AlTm$_{3}$S$_{6}$ (space group R$\bar{3}$)
functional: DFT-HSE06
remark: 4f levels left out
theoretical band gap E$_{g}$: 3.06 eV

LaTlOSe (space group P2$_{1}$/m)
functional: DFT-r2SCAN
V/N: 25.6 Å3/atom

BaSrHgSn (space group F-43m)
functional: DFT-HSE06
theoretical E$_{g}$^dir: 0.70 eV

FeLi$_{2}$OSe (space group I4/mmm)
functional: DFT-r2SCAN
highest magnetic moment on any atom: 3.12 μ_B
spontaneous magnetization: 0.00 T
energy advantage of parallel spin alignment over the best alternative arrangement: -76 meV per magnetic atom

VNpB$_{4}$ (space group Cmmm)
functional: DFT-r2SCAN
net magnetic moment μ: 0.48 μ_B/atom

WVCrO$_{6}$ (space group P4$_{2}$nm)
functional: r2SCAN+rVV10
net magnetic moment μ: 0.00 μ_B/atom

La$_{2}$SeS$_{2}$ (space group Pnma)
functional: HSE06 with spin-orbit coupling
E$_{g}$,dir − E$_{g}$ (HSE06+SOC): 0.00 eV
HSE06 band gap reduction due to spin-orbit coupling: 0.07 eV

CsRbCr2F6 (space group I422)
functional: r2SCAN+U
ρ: 4.50 g/cc

Pb4CuO5 (space group P4)
functional: r2SCAN+rVV10
highest magnetic moment on any atom: 0.59 μ_B
spontaneous magnetization: 0.00 T
energy advantage of parallel spin alignment over the best alternative arrangement: -23 meV per magnetic atom

lutetium(III) selenide (Lu$_{2}$Se$_{3}$) (space group Pnma)
functional: DFT-r2SCAN
ρ: 8.36 g/cc
decomposition energy (negative if stable): 87 meV atom⁻¹
E$_{coh}$ per atom: 5.26 eV/atom

PbCa$_{2}$Cl$_{6}$ (space group P$\bar{6}$)
functional: DFT-r2SCAN
electronic dielectric permittivity ε$_{el}$ (r2SCAN meta-GGA): 3.93

NiBaNaH$_{3}$ (space group P6$_{3}$/mmc)
functional: DFT-r2SCAN
V/N: 14.4 Å3/atom

MnO(SO4) (space group C2/c)
functional: DFT-PBE
V/N: 11.5 Å3/atom

Ba2CuO2Br (space group R-3m)
functional: r2SCAN+rVV10
theoretical E$_{g}$^dir: 2.49 eV

ordered NbI$_{3.25}$Br$_{0.75}$ (space group P1)
functional: r2SCAN+rVV10
V/N: 35.1 Å3/atom

Bi$_{2}$CdK$_{4}$ (space group R$\bar{3}$m)
functional: DFT-HSE06
theoretical band gap E$_{g}$: 0.90 eV

BaSrI3 (space group Cmc21)
functional: r2SCAN+rVV10
decomposition energy (negative if stable): 33 meV atom⁻¹

Cs2Te (space group P42/mnm)
functional: DFT-HSE06
theoretical band gap E$_{g}$: 1.97 eV
measured: Cs2Te (Pnma): band gap = 3.3 eV

NiK$_{2}$Br$_{2}$Cl$_{2}$ (space group I4/mmm)
functional: r2SCAN+rVV10
net magnetic moment μ: 0.00 μ_B/atom

ZrAg$_{2}$F$_{8}$ (space group I422)
functional: DFT-r2SCAN
V/N: 14.5 Å3/atom

CuGaSi2N4 (space group I-4)
functional: r2SCANh
formation enthalpy: -0.85 eV/atom

MoPdAgCl$_{6}$ (space group P2$_{1}$2$_{1}$2)
functional: r2SCAN+U+rVV10
ρ: 4.26 g/cc

Mn$_{2}$Ba$_{3}$As$_{2}$Te$_{2}$ (space group I4/mmm)
functional: DFT-r2SCAN
ρ: 5.73 g/cc
E$_{coh}$ per atom: 3.95 eV/atom

vanadium tetrafluoride (VF$_{4}$) (space group Pmna)
functional: a study of an altermagnet's splitting in HSE06 (with r2SCAN+U+rVV10's k-mesh correction)
remark: from a coarse k-mesh
HSE06-calculated average altermagnetic (AM) splitting of opposite-spin bands: 0.003 eV

Rb$_{3}$Sb$_{7}$ (space group R3c)
functional: r2SCAN+rVV10
ρ: 4.37 g/cc
decomposition energy (negative if stable): 31 meV atom⁻¹
E$_{coh}$ per atom: 2.53 eV/atom

C3N (space group R-3m)
functional: DFT-HSE06
theoretical band gap E$_{g}$: 0.23 eV

LiMnGe (space group F-43m)
functional: DFT-r2SCAN
net magnetic moment μ: 1.33 μ_B/atom

ScHoO$_{2}$Cl$_{2}$ (space group Pmmn)
functional: r2SCAN+rVV10
ρ: 4.81 g/cc
decomposition energy (negative if stable): 39 meV atom⁻¹

Tl2AuInSe4 (space group I4/mcm)
functional: r2SCAN+rVV10
V/N: 27.4 Å3/atom

Sr2FeRuO6 (space group Fm-3m)
functional: r2SCAN+U
ρ: 5.87 g/cc

Ir$_{2}$Rh$_{2}$Mn$_{3}$ (space group I4/mmm)
functional: DFT-PBE
net magnetic moment μ: 0.00 μ_B/atom

Li$_{2}$Si$_{5}$B$_{50}$O$_{18}$ (space group P1)
functional: r2SCAN+rVV10
ρ: 2.59 g/cc
decomposition energy (negative if stable): 52 meV atom⁻¹
E$_{coh}$ per atom: 6.42 eV/atom